With PBEsol, we obtain for Ti4TaAg3Al2 [P4mm] a computed band gap of 0.00 eV.
Calculations on CaV2O6 [C2/m] with DD-RSH-CAM yield a computed band gap of 6.16 eV.
Calculations on BaZnO2 (barium zincate) [P3121, #152] (-1% uniaxial deformation along [1-100]) with HSE06 yield a computed band gap of 3.97 eV.
Calculations on K3ScCl6 [R-3] (+0.8% uniaxial strain along [0001]) with HSE12 yield a computed band gap of 6.37 eV.
With HSE06, we obtain for HfPbGe2O8 [Cmm2] a computed band gap of 2.53 eV.
Calculations on ordered GaSe0.5S0.5 [P3m1, #156] with HSE06+D3(BJ) yield a computed band gap of 1.98 eV.
With CAM-B3LYP, we obtain for TiSnPtS6 [P3m1, #156] ([1-100], [11-20] shear strain component = +5.4%) (remark: doubtful: the k-points may have missed a band edge, or a crossing of bands) a computed band gap of 3.48 eV.
Calculations on Se (selenium) [R-3, #148] with r2SCANh yield a computed band gap of 1.92 eV. Experiment gives it a band gap of 1.9 eV (rhombohedral (Se6 rings)).